r²SCANh predicts that Sr₃InPO₃ (No. 194) has a computed smallest direct gap of 0.916 eV.
r²SCAN gives Ti₂VC₂Si (No. 156) a density of states within about 0.4 eV of the Fermi level of 0.341 states/eV per atom.
r²SCAN gives Cs₂ZnF₅ (No. 123) (under biaxial strain of -2% in the (001) plane) an energy relative to the unstrained cell of 1.428 meV/atom and a mean in-plane stress, positive in tension of -0.618 GPa.
mBEEF predicts that BaTaO3 (Pm-3m) has a density of states within about 0.2 eV of the Fermi level of 0.237 states/eV per atom.
r²SCAN+rVV10 predicts that ZrAl₂Mn₃ (No. 123) has a density of states within about 0.2 eV of the Fermi level of 0.610 states/eV per atom, a spin polarisation near the Fermi level of -31.28 % and a largest spin moment on one atom of 3.570 μB.
rSCAN gives AgGaS₂ (No. 9) (at the lattice parameters of AuGaS₂) a computed band gap of 1.56 eV. In the lab, unstrained AgGaS2 (I-42d) shows a band gap of 2.7 eV (300 K, thermal gap).
MACE-MPA-0 (machine-learned potential) predicts that Y3TaSe7 (Cmcm) has a volume of 26.4 Å³ per atom.
SCAN predicts that AlScZr₂ (No. 25) has a density of states within about 0.2 eV of the Fermi level of 1.198 states/eV per atom and a mean Fermi velocity of 2.322 10⁵ m/s.
PET-OMAD-S (machine-learned potential) gives Y3PdAg2 (P-3m1) a lowest optical phonon at the zone centre (negative if imaginary) of 59.49 cm⁻¹.
PET-OMat-S (machine-learned potential) gives Ca₃Zn₃BiAs₂H₃ (No. 146) a shear modulus (Hill average) of 26.61 GPa, a Young's modulus (Hill average) of 67.01 GPa, an elastic constant C11 of 101.9 GPa, an elastic constant C12 of 41.78 GPa, an elastic constant C13 of 24.72 GPa and an elastic constant C33 of 56.21 GPa.
GGA-PBEsol predicts that La3TlC (Pm-3m) has a lattice constant a of 5.162 Å, a density of 7.644 g/cm³ and a mean distance to the nearest neighbour of 2.795 Å.
HSE03 gives RuIn₃ (No. 136) (+2% (110) biaxial strain, out-of-plane dimension fixed) a computed smallest direct gap of 0.844 eV.
MACE-MPA-0 (machine-learned potential) predicts that Ga3AlN3Sb (Amm2) has a volume of 14.9 Å³ per atom.
HSE06+D3(BJ) predicts that Ta₂TiSnS₈ (No. 2) has a volume of 19.5 Å³ per atom.
r²SCAN+SOC gives Y₂Si₃Al₃ (No. 47) a volume of 18.4 Å³ per atom.
r²SCAN predicts that Sr₂Zn₃Al (No. 187) has a volume of 25.4 Å³ per atom.